First-principles data

1. CrMoB4 [#191], under uniaxial strain of +2.25% in the [1-100] direction, other dimensions fixed: GGA-PBE average nearest-neighbor distance 1.957 Å, shortest Cr–X distance (X in the first shell) 2.302 Å, first-shell Cr bond distance (max.) 2.327 Å
2. AuCl, 2D form: GGA-PBE (remark: doubtful) average nearest-neighbor distance 2.364 Å, thickness t measured between outermost atomic centres 3.596 Å, unit cell dimension a 6.142 Å, lattice constant b 6.209 Å, mean Cl-site bond distance (CN = 2) 2.364 Å